Task: estimate the DFT (PBEsol) result for PdSc$_{2}$Si$_{2}$ (C2/m) (remark: doubtful: the average over energy may be far from the value at the Fermi level itself, and can even change the other way).
Answer: density of states within about 0.2 eV of the Fermi energy 0.711 states/eV per atom

Task: estimate the DFT-LDA result for Co2CuSi2 (R3m) (remark: doubtful: the average over energy may be far from the value at the Fermi level itself, and can even change the other way).
Answer: density of states within about 0.2 eV of the Fermi energy 0.562 states/eV per atom

Task: estimate the DFT (PBEsol) result for B2 cobalt monosilicide (-1% uniaxial strain parallel to [111]).
Answer: density of states within about 0.2 eV of the Fermi energy 0.900 states/eV per atom, avg. Fermi velocity v$_{F}$ 2.449 10⁵ m/s, spin polarization near the Fermi level -53.97 %, maximum local spin moment 0.466 Bohr magnetons, strain energy E$_{s}$ 0.751 meV/atom and tension-positive uniaxial stress -2.230 GPa

Task: estimate the SCAN result for Al$_{2}$WZn (Pmm2).
Answer: density of states within about 0.2 eV of the Fermi energy 0.400 states/eV per atom and avg. Fermi velocity v$_{F}$ 4.937 10⁵ m/s

Q: What does MS1 give for GeSiV (P3$_{1}$12)?
A: The density of states within about 0.2 eV of the Fermi energy is 0.563 states/eV per atom.

Task: estimate the DFT (PBEsol) result for Co$_{2}$Ge$_{4}$NiPd (Pm).
Answer: density of states within about 0.2 eV of the Fermi energy 0.392 states/eV per atom

Task: estimate the vdW-DF-cx result for Ag5SnSb (P4/mmm) (on the lattice of Pt5SnSb).
Answer: density of states within about 0.2 eV of the Fermi energy 0.285 states/eV per atom

Q: What does DFT-LDA give for Fe$_{5}$Ge (P-3m1) (using the Fe$_{5}$Sn cell parameters)?
A: The density of states within about 0.2 eV of the Fermi energy is 0.906 states/eV per atom, the spin polarization near the Fermi level is -22.36 % and the maximum local spin moment is 2.472 Bohr magnetons.

Q: What does HSE06 hybrid DFT give for InMgSbSn (P4mm) (+1.5% uniaxial strain parallel to [001]) (remark: doubtful)?
A: The density of states within about 0.2 eV of the Fermi energy is 0.400 states/eV per atom and the avg. Fermi velocity v$_{F}$ is 9.589 10⁵ m/s.

Task: estimate the PBEsol+SOC result for Se$_{6}$TeV$_{2}$ (P-31m).
Answer: density of states within about 0.2 eV of the Fermi energy 0.983 states/eV per atom, maximum local spin moment 1.303 Bohr magnetons and largest magnitude of the atomic orbital moment μ$_{L}$ 0.066 Bohr magnetons

Q: What does rev-vdW-DF2 give for zirconium triselenide (ZrSe$_{3}$) (Cmcm) ((010) biaxial strain, ε$_{∥}$ = -3%, ε$_{⊥}$ = 0)?
A: The density of states within about 0.2 eV of the Fermi energy is 0.257 states/eV per atom, the strain energy E$_{s}$ is 13.22 meV/atom and the average in-plane stress (tensile positive) is -2.934 GPa.

Q: What does r2SCAN meta-GGA give for tetragonal Mo2B (I4/mcm) (+1.5% biaxial strain in the (100) plane)?
A: The density of states within about 0.2 eV of the Fermi energy is 0.637 states/eV per atom, the strain energy E$_{s}$ is 8.896 meV/atom and the average in-plane stress (tensile positive) is 7.748 GPa.